DFT results

At the harmonic transition-state theory on RPBE//rev-vdW-DF2 level, cyclo[CH(SiI2)CHCHCHCH](ads) → Cp(ads) + SiI2(ads) on C54-TiSi2(131) with Si/Ti termination (a < b < c setting) shows a log₁₀ of the forward rate constant kf (s⁻¹) at 200 °C of 7.0, a log₁₀ of the forward rate constant kf (s⁻¹) at 300 °C of 8.1, a log₁₀ of the forward rate constant kf (s⁻¹) at 400 °C of 8.9 and a log10 of the reverse rate coefficient in s⁻¹ per surface site at 300 °C, for unit coverages of the reacting species of -1.5.
At the harmonic transition-state theory on RPBE//rev-vdW-DF2 level, the reaction CH2C(O)CHC(C)O* → CH2C(O)CHCO* + C* on Rh(100) shows a log₁₀ of the forward rate constant kf (s⁻¹) at 200 °C of 3.0, a log₁₀ of the forward rate constant kf (s⁻¹) at 300 °C of 4.8, a log₁₀ of the forward rate constant kf (s⁻¹) at 400 °C of 6.1 and a log10 of the reverse rate coefficient in s⁻¹ per surface site at 300 °C, for unit coverages of the reacting species of -0.7.
According to harmonic transition-state theory on rev-vdW-DF2, the dissociation of adsorbed CH3CH2I into adsorbed C2H5 and I on CH2CHCH2-precovered Mo(110) (2.7 CH2CHCH2 per nm²) (1.12 nm² surface supercell) (remark: this method missed its lab check on clean surfaces' barriers) has a log₁₀ of the forward rate constant kf (s⁻¹) at 200 °C of 10.4, a log₁₀ of the forward rate constant kf (s⁻¹) at 300 °C of 10.8, a log₁₀ of the forward rate constant kf (s⁻¹) at 400 °C of 11.1 and a log10 of the reverse rate coefficient in s⁻¹ per surface site at 300 °C, for unit coverages of the reacting species of -6.0.
According to harmonic transition-state theory on rev-vdW-DF2, the reaction CF3CHO* → CF3CO* + H* on Ir(111) precovered with 3.9 N per nm² (1.03 nm² cell) (remark: this method missed its lab check on clean surfaces' barriers) has a log₁₀ of the forward rate constant kf (s⁻¹) at 200 °C of 12.1, a log₁₀ of the forward rate constant kf (s⁻¹) at 300 °C of 12.2, a log₁₀ of the forward rate constant kf (s⁻¹) at 400 °C of 12.2 and a log10 of the reverse rate coefficient in s⁻¹ per surface site at 300 °C, for unit coverages of the reacting species of 6.9.
According to harmonic transition-state theory on r2SCAN+rVV10//rev-vdW-DF2, the elementary step CH2CCH* → CH2C* + CH* over Mo/Si-terminated MoSi2(110) (tetragonal phase) (remark: the same calculation in rev-vdW-DF2 missed its lab check on barriers) has a log₁₀ of the forward rate constant kf (s⁻¹) at 200 °C of -0.7, a log₁₀ of the forward rate constant kf (s⁻¹) at 300 °C of 1.9, a log₁₀ of the forward rate constant kf (s⁻¹) at 400 °C of 3.8 and a log10 of the reverse rate coefficient in s⁻¹ per surface site at 300 °C, for unit coverages of the reacting species of -8.0.
According to harmonic transition-state theory on rev-vdW-DF2, SiH2I2* → SiH2I* + I* on the Si-terminated Mo5Si3(110) surface (remark: this method missed its lab check on barriers; the barrier may be too low, as DFT didn't follow the whole path; it probably has a faster way to split) has a log₁₀ of the forward rate constant kf (s⁻¹) at 200 °C of 8.2, a log₁₀ of the forward rate constant kf (s⁻¹) at 300 °C of 9.1, a log₁₀ of the forward rate constant kf (s⁻¹) at 400 °C of 9.6, a log10 of the reverse rate coefficient in s⁻¹ per surface site at 300 °C, for unit coverages of the reacting species of 1.3 and a log10 of the reactive sticking coefficient at 300 °C of 0.0.
According to harmonic transition-state theory on RPBE//rev-vdW-DF2, CH3CCC(CH3)O(a) → CH3CCCCH3(a) + O(a) on CoSi2(110)-Co/Si (remark: the saddle has no imaginary mode on a rigid slab) has a log₁₀ of the forward rate constant kf (s⁻¹) at 200 °C of 0.9, a log₁₀ of the forward rate constant kf (s⁻¹) at 300 °C of 2.8, a log₁₀ of the forward rate constant kf (s⁻¹) at 400 °C of 4.2, a log10 of the reverse rate coefficient in s⁻¹ per surface site at 300 °C, for unit coverages of the reacting species of -4.7 and a log10 of the reactive sticking coefficient at 300 °C of -2.2.
At the harmonic transition-state theory on optB88-vdW//rev-vdW-DF2 level, the reaction AlCpCl2* → AlCl2* + (Cp)* on Al-terminated D023-ZrAl3(110) (remark: the same calculation in rev-vdW-DF2 missed its lab check on barriers) shows a log₁₀ of the forward rate constant kf (s⁻¹) at 200 °C of 9.5, a log₁₀ of the forward rate constant kf (s⁻¹) at 300 °C of 10.1, a log₁₀ of the forward rate constant kf (s⁻¹) at 400 °C of 10.5, a log10 of the reverse rate coefficient in s⁻¹ per surface site at 300 °C, for unit coverages of the reacting species of 10.4 and a log10 of the reactive sticking coefficient at 300 °C of 0.0.
At the harmonic transition-state theory on RPBE//rev-vdW-DF2 level, the reaction Ru(PhEt)(chd)* → Ru(cyclo[C(CH2CH2)CHCHCHCHCH])(chd)* + H* on Ru(10-15) precovered with 5.9 O per nm² (1.69 nm² cell, PhEt: ethylbenzene, chd: 1,3-cyclohexadiene) (remark: a bond is so stretched that an adsorbate may be little more than its pieces; the layer rearranges into a higher form than its reference, and a lower one may exist; the search may have missed a lower arrangement of the layer; may be too fast, as any rise to the separated fragments isn't counted; the reactant is unbound in this method, so this means little) shows a log₁₀ of the forward rate constant kf (s⁻¹) at 200 °C of 5.4, a log₁₀ of the forward rate constant kf (s⁻¹) at 300 °C of 6.6 and a log₁₀ of the forward rate constant kf (s⁻¹) at 400 °C of 7.4.
At the harmonic transition-state theory on rev-vdW-DF2 level, the reaction SiH3CH3* → SiH2CH3* + H* on Si-terminated tetragonal WSi2(112) precovered with 18.5 W per nm² (1.24 nm² cell) (remark: this method missed its lab check on clean surfaces' barriers; an adsorbed state may be short-lived; it may split as it lands; the barrier may be far too high, as the path may not begin at the reactant's lowest pose; the layer is metastable; the barrier may be far too high, as the top wasn't joined to the reactant; no saddle, as the path falls straight to the products) shows a log₁₀ of the forward rate constant kf (s⁻¹) at 200 °C of 7.1, a log₁₀ of the forward rate constant kf (s⁻¹) at 300 °C of 8.1 and a log₁₀ of the forward rate constant kf (s⁻¹) at 400 °C of 8.7.
At the harmonic transition-state theory on RPBE//rev-vdW-DF2 level, the reaction Hf(N(CH3)2)2Cp(NH)* → Hf(N(CH3)2)Cp(NH)* + N(CH3)2* on Hf/N-terminated HfN(100) shows a log₁₀ of the forward rate constant kf (s⁻¹) at 200 °C of 9.1, a log₁₀ of the forward rate constant kf (s⁻¹) at 300 °C of 9.8, a log₁₀ of the forward rate constant kf (s⁻¹) at 400 °C of 10.4 and a log10 of the reverse rate coefficient in s⁻¹ per surface site at 300 °C, for unit coverages of the reacting species of 0.3.
According to harmonic transition-state theory on r2SCAN+rVV10//rev-vdW-DF2, CHCHCHCHCHC(a) → CHCCHCHCHC(a) + H(a) on RuAl(110)-Al/Ru (remark: the same calculation in rev-vdW-DF2 missed its lab check on barriers; the slab's lower magnetic state isn't used) has a log₁₀ of the forward rate constant kf (s⁻¹) at 200 °C of 8.3, a log₁₀ of the forward rate constant kf (s⁻¹) at 300 °C of 9.2, a log₁₀ of the forward rate constant kf (s⁻¹) at 400 °C of 9.9 and a log10 of the reverse rate coefficient in s⁻¹ per surface site at 300 °C, for unit coverages of the reacting species of 2.2.
At the harmonic transition-state theory on optB88-vdW//rev-vdW-DF2 level, the reaction AlHF* → AlH* + F* on Al-terminated NiAl(100) (remark: the same calculation in rev-vdW-DF2 missed its lab check on barriers) shows a log₁₀ of the forward rate constant kf (s⁻¹) at 200 °C of 7.7, a log₁₀ of the forward rate constant kf (s⁻¹) at 300 °C of 8.4, a log₁₀ of the forward rate constant kf (s⁻¹) at 400 °C of 9.0 and a log10 of the reverse rate coefficient in s⁻¹ per surface site at 300 °C, for unit coverages of the reacting species of 5.3.
At the harmonic transition-state theory on rev-vdW-DF2 level, the reaction AlH(N(CH3)3)* → Al(N(CH3)3)* + H* on Al-terminated Ni2Al3(10-11) (remark: this method missed its lab check on barriers) shows a log₁₀ of the forward rate constant kf (s⁻¹) at 200 °C of 10.0, a log₁₀ of the forward rate constant kf (s⁻¹) at 300 °C of 10.5, a log₁₀ of the forward rate constant kf (s⁻¹) at 400 °C of 10.9 and a log10 of the reverse rate coefficient in s⁻¹ per surface site at 300 °C, for unit coverages of the reacting species of 7.7.